First-principles data

| Crystal | Symmetry | System | Method | Remark | Result |
|---|---|---|---|---|---|
| CoNi<sub>3</sub>Al<sub>4</sub> | Pmmm | lithium dopant on a nickel site (Li<sub>Ni</sub>) (site 2 of 2), 1-in-12 replacement | DFT (r2SCAN) | doubtful: the cells may be in different spin or electronic states, so their differences needn't come from the stated change | electronic DOS in a window of about ±0.4 eV centered on the Fermi energy 0.395 states/eV per atom; total spin moment m<sub>s</sub> of the cell 4.175 Bohr magnetons |
| Cr<sub>2</sub>HfZrN<sub>4</sub> | R3m | nickel dopant on a chromium site (Ni<sub>Cr</sub>) (site 1 of 2), 1-in-8 replacement | DFT-PBEsol | doubtful | electronic DOS in a window of about ±0.4 eV centered on the Fermi energy 0.474 states/eV per atom; electron spin polarization in an energy window around E<sub>F</sub> -3.20 %; total spin moment m<sub>s</sub> of the cell 17.16 Bohr magnetons |
| HfZrRuRh(110) slab | F-43m | thickness t = 9.1 Å | optB88-vdW | - | electronic DOS in a window of about ±0.2 eV centered on the Fermi energy 0.580 states/eV per atom |
| Mg<sub>3</sub>Y<sub>3</sub>Zn<sub>2</sub>Al | - | slab cut parallel to the (10-10) plane, ~13 Å thick, indexed on the ordered crystal's axes, outermost Y replaced by Gd | hybrid DFT (HSE06) | - | computed VBM–CBM gap 0.00 eV |
| Ag3CuZn12 | P4/mmm | Cd substituting for Zn (site 2 of 5), 8.33% Cd | LAK | - | electronic DOS in a window of about ±0.4 eV centered on the Fermi energy 0.241 states/eV per atom |
| SnPb<sub>2</sub>Se<sub>4</sub> | Cm | - | MACE-MPA-0 (machine-learned potential) | doubtful: it includes the strain energy of another functional's geometry | enthalpy of formation -0.40 eV per atom |
| ScAu<sub>2</sub>Si | Cmcm | - | hybrid DFT (HSE06) | doubtful: it includes the strain energy of another functional's geometry | enthalpy of formation -0.60 eV per atom |
| In<sub>8</sub>TeS<sub>2</sub>Se<sub>5</sub> | P3m1 | chlorine dopant on a sulfur site (Cl<sub>S</sub>) (site 1 of 2), 1-in-6 replacement | DFT (LDA) | doubtful: it includes the strain energy of another functional's geometry | energy of substitution 0.49 eV |